Calculated properties

We ran HISS on defect complex of Cu_Ga and H near the interface of amorphous SiO2 on amorphous InGaZnO4 (in the amorphous InGaZnO4, 2.8 Å away from interface 1) (remark: one site in one model; the glass itself may hold the carrier; not checked against measurements) and found that its 0/-1 trap level above the valence band edge of amorphous InGaZnO4 is 3.45 eV.